Simulation summary

tetragonal Hf-Ir compound Hf2Ir in I4/mmm by DFT (PBEsol) → bulk modulus 178 GPa
monoclinic rubidium strontium tin selenide Rb2SrSn2Se4 in C2/m by PET-OMat-S (machine-learned potential) (remark: without LO-TO splitting) → maximum zone-center phonon frequency (no LO-TO splitting) 192 cm-1
Sb2Se2S, two-dimensional crystal by r²SCAN+D4 (remark: doubtful) → hole eff. mass (directional harmonic avg.) 0.584 mₑ
trigonal Co-Pt-Cu compound CoPtCu4(10-10) slab in P-3m1, 6.7 Å thick layer by HSE06 hybrid DFT → density of states within about 0.2 eV of the Fermi energy 0.270 states/eV per atom, spin polarization near EF -1.46 %, maximum atom-resolved spin moment 2.122 Bohr magnetons
KNaGe2As2 in P3m1, (11-20) surface, 3.8 Å film by TASK → electron affinity 1.71 eV
trigonal platinum gold telluride Pt2AuTe3 in P-3m1 by HSE12 → density of states within about 0.4 eV of the Fermi energy 0.260 states/eV per atom
monoclinic Hf-Au-Hg compound HfAu4Hg in C2/m by MACE-MPA-0 (machine-learned potential) (remark: doubtful: it relaxed to a cell whose proportions differ from the given one's by over 8%) → formation enthalpy -0.27 eV/atom
rhombohedral Sc-Au-In compound Sc4Au3In(11-20) slab in R-3m, 9.6 Å thick layer by HSE06 hybrid DFT (remark: doubtful: it includes the strain energy of another functional's geometry) → surface energy γ 1.13 J/m2